First-principles data

Formula  Symmetry  System  Theory  Result
SnGeSi  P3m1, #156  gallium incorporated on the tin sublattice (next to 4 Si), 1 out of 8  DFT (r2SCAN)  density of states within about 0.4 eV of the Fermi energy 0.115 states/eV per atom
GeSb2Te4(10-11) slab  R-3m, #166  d_slab = 11.0 Å  DFT-PBEsol  WF 4.4 eV